* ionizing electron–SiO(OH)₂ collision in the gas phase that yields the SiO(OH) cation, a neutral OH fragment and 2 free electrons: ωB97M-V//ωB97X-D3(BJ) (remark: not checked against measurements) thermochemical threshold Eth(0 K) 14.50 eV
* gas-phase EI fragmentation C₅F₁₀O + e⁻ → [CF₃CFC(O)CF₃]⁺ (rearrangement ion) + CF₃ + 2e⁻, parent molecule: perfluoro(3-methyl-2-butanone): ωB97M-V//ωB97X-D3(BJ) thermochemical threshold Eth(0 K) 13.49 eV
* gas-phase dissociative ionization e⁻ + InCl2(NMe3) → InCl(NMe3) + Cl⁺ + 2 e⁻: ωB97M-V//ωB97X-D3(BJ) (remark: not checked against measurements) thermochemical threshold Eth(0 K) 15.42 eV
* gas-phase dissociative ionization e⁻ + tBuNHNH2 → CH3C(CH2)(CH3)NHNH2 + H⁺ + 2 e⁻, parent molecule: tert-butylhydrazine: B2GP-PLYP-D3(BJ)//ωB97X-D3(BJ) (remark: this method's mean absolute error is over its lab check's limit) thermochemical threshold Eth(0 K) 17.80 eV